DFT results

Within DFT-PBEsol, Ru on Cu(111)-supported pseudomorphic bilayer Rh (one adatom) (remark: the same calculation in r2SCAN+rVV10 missed its lab check on metal adatoms; a lower site may have been missed; the adatom is metastable, as it's lower once it enters or rearranges the surface; the adatom is partly embedded, or the surface buckles under it; probably depends on the cell's size; functionals disagree on its spin; the added element's arrangement is assumed) is found to have an E$_{b}$ of the adatom relative to the free atom (negative = bound) of -6.239 eV.